Simulation summary

Formula	Case	Theory	Remark	hop distance over the barrier [Å]	max. net displacement of a matrix atom in the diffusion jump [Å]	ΔE‡ for that one hop from the shallower to the deeper site (coarser settings) [eV]	ETS − E(deeper site) for that single hop at coarser settings [eV]
normal-density SiO₂ continuous random network generated by bond switching	one H2O molecule, at one cell's limiting aperture, a ring window of 7 Si and 7 O atoms, centered 2.37 Å from the closest atom of the undeformed glass, nearest contact H–O 1.72 Å	r2SCAN+rVV10	the glass is a bond-switching model	3.8	0.3	0.42	0.67
H-free amorphous silicon oxycarbide with 9 at.% C (Si₄₂C₁₀O₆₄ model)	one H2O molecule, at the bottleneck of one simulation cell, centered 2.4 Å from the nearest atom of the unperturbed glass, shortest guest–host contact H···O 1.98 Å	r2SCAN+rVV10	the glass is a bond-switching model; for the intact gas, which may also react with the glass; the gas only turns or shifts at the saddle; the top is approximate, as no saddle converged	0.1	0.1	0.44	0.44